Within LAK on r2SCAN geometries, an O atom (bonded to 4 In; 3.46 Å from the defect) at interstitial H (charge +1; as a hydroxyl; nearest metals In at 2.6 Å, In at 2.8 Å, In at 2.9 Å, In at 2.9 Å and In at 3.1 Å) in amorphous indium zinc oxide with an atomic In:Zn ratio of 5:1 (remark: such values missed their lab check; a learned potential made the glass) is found to have an electric quadrupole coupling constant C_Q of the O-17 nucleus of -3.22 MHz.

Within r2SCAN+rVV10, the ligand transfer O* + BBr3 → O-BBr2* + Br*, which hands Br to a top Zr atom (originally bonded to 6 O) on m-ZrO2(-111), clean surface (A = 1.33 nm² per surface cell) (remark: not checked against measurements; a higher saddle may lie on the way; the ligand ends on another atom; the saddle covers only a later part of the step; the saddle covers only part of the step) is found to have a reverse activation energy of 0.25 eV.

the gas-phase protolysis Pt(MeCp)(CH3)3 + HBr → Pt(MeCp)(CH3)2Br + CH4 was studied in transition-state theory with Eckart tunneling on r2SCAN-D4//ωB97X-D3(BJ) (remark: the same calculation in ωB97M-V missed its lab check on rates), where its log10 of the high-pressure-limit rate constant (cm³ molecule⁻¹ s⁻¹) at 100 °C equals -25.0, its log10 of the high-pressure-limit rate constant (cm³ molecule⁻¹ s⁻¹) at 200 °C equals -22.6, its log10 of the high-pressure-limit rate constant (cm³ molecule⁻¹ s⁻¹) at 300 °C equals -21.1 and its log10 of the high-pressure-limit rate constant (cm³ molecule⁻¹ s⁻¹) at 400 °C equals -20.0.

A Ca–Mg defect pair (Ca(Al)–Mg(Al)) in AlN (charge 0, spin 1, about Cs symmetry, nucleus: Al with 4 N at 1.83 to 1.92 Å, 1.92 Å from the atom with the most spin, mean of 2 alike) was studied in PBEsol on HSE06 geometries (remark: the ground state is unsure; the isotropic part lacks core polarization), where its ²⁷Al isotropic hyperfine coupling constant equals -9.44 MHz and its ²⁷Al dipolar hyperfine coupling b (A_∥ = a_iso + 2b) equals 0.24 MHz.

Within DFT-r2SCAN, RuSi (Pm-3m) (in shear on (123) along [-1-11], other stresses relaxed) (remark: not checked against measurements; approximate; only a few wavevectors were tested) is found to have a true stress at the onset of the first instability (soft phonon mode) of 17.9 GPa and an engineering shear strain at which the crystal first becomes unstable of 14.9 %.

Within PBE0-D3(BJ) on r2SCAN+rVV10 geometries, the reaction Si-O + H2S → Si-SH + H-O of one molecule with one Si-O bond in OH-containing amorphous SiO2 (OH/Si molar ratio 1/6, cell composition Si36O75H6) (single 1.63 Å bond picked for low TS energy, attacked Si 4-fold coordinated by O, leaving O 2-fold coordinated by Si, bond angle at that O 136°) (remark: barely checked against measurements; the glass is a bond-switching model; probably about 0.2 eV too low, to judge by coupled cluster on molecules) is found to have an E(TS) − E(free molecule) − E(empty glass) of 0.95 eV and an E_a (from the molecule's lowest state next to the bond) of 1.38 eV.

Al(CH3CH(CH2)CH3)3I adsorbed on Al/Cu-terminated θ-CuAl2(101) was studied in rev-vdW-DF2, where its Bader net charge Q_ads equals -0.74 e, its Δφ on adsorption at 1.88 nm² per adsorbate equals -0.01 eV and its wavenumber of the stiffest harmonic adsorbate mode equals 3006 cm-1.

An O atom (bonded to 3 In and 1 Ga at 1.88 to 2.29 Å) in amorphous In-Ga-Zn oxide (In:Ga:Zn = 2:1:3) (defect-free, quenched sample 5) was studied in HSE06 on r2SCAN geometries (remark: such values missed their lab check; a learned potential made the glass; the sign means little, as η is near 1), where its electric quadrupole coupling constant C_Q of the O-17 nucleus equals -3.41 MHz.